Compound, System, Functional, Remark, net Rh growth per cycle at 100 °C [atoms/nm²], net Rh growth per cycle at 200 °C [atoms/nm²], net Rh growth per cycle at 300 °C [atoms/nm²], net Rh growth per cycle at 400 °C [atoms/nm²]
"thermal-mode ALD Rh on Rh(111) (precursor: RhH(CO)₄, co-reactant: HCHO)", "doses: 10 Pa for 2 s then 100 Pa for 10 s, with 5 s purges", a mean-field microkinetic model on rev-vdW-DF2 (worse than guessing on published processes), "this model missed its lab check; the model has no sink for the precursor's carbon, so any that stays limits growth; unlimited, CVD-like growth from an endless supply of gas, with solid C favoured", 8.0, 5200, 150000, 140000